HSE06 run on MoPtPd [No. 44] finished: DOS near EF (about ±0.2 eV) = 0.505 states/eV per atom, mean Fermi speed = 5.802 10⁵ m/s
r2SCAN+rVV10 run on TlCuS [P4/nmm], sheet, 1 layer finished: formation energy per atom = -0.30 eV atom⁻¹
HLE17 run on (110)-oriented BaIrP surface [No. 64], 9.1 Å thick layer (remark: doubtful) finished: vacuum work function = 3.36 eV
r²SCAN run on TaC (tantalum carbide) [No. 139], at a (001) biaxial strain of -1.6% finished: DOS near EF (about ±0.4 eV) = 0.286 states/eV per atom
r2SCAN+SOC run on CsYbS2 [No. 194], Se replacing S, substituted fraction x = 1/16 finished: DOS near EF (about ±0.4 eV) = 2.325 states/eV per atom
PBEsol run on (11-20)-oriented Co3Ag surface [No. 187], 7.7 Å thick layer finished: vacuum work function = 4.36 eV
PET-MAD-S 1.6 (machine-learned potential) run on Ta4Pd [No. 2] finished: incompressibility = 177 GPa
HSE06 run on MgV2HfO6 [No. 146], Sb replacing Hf, substituted fraction x = 1/4 (remark: doubtful) finished: calculated max. energy gap near EF = 1.165 eV
r2SCAN+D4 run on In8P4As3Sb [No. 8], neutral vacant In site (site 6 of 8), supercell size: 32 atoms, reference: pure elements (remark: doubtful) finished: formation energy = 3.91 eV
PBEsol run on Ag2Cu3Al5 [No. 8], Pt replacing Ag (12-fold site), 16.7% Pt doping finished: DOS near EF (about ±0.4 eV) = 0.212 states/eV per atom
HSE03 run on Mn2SnF6 [P-31m], (11-20) surface, 8.3 Å film finished: conduction band minimum below the vacuum level = 2.15 eV
r2SCAN+rVV10 run on Ti2TaAg3Al6 [No. 107], neutral antisite Ti on the Ta sublattice, cell size N_atoms = 48 finished: DOS near EF (about ±0.4 eV) = 0.598 states/eV per atom